Crystal; Space group; Theory; Remark; Adsorption energy of O by RPBE [eV]; Adsorption energy of CO by RPBE [eV]; Adsorption energy of O less that of CO by RPBE [eV]
CuRhCa(101) surface; No. 62; RPBE; relaxed again to a volume 9% larger than its try's; -0.27; -2.25; 1.99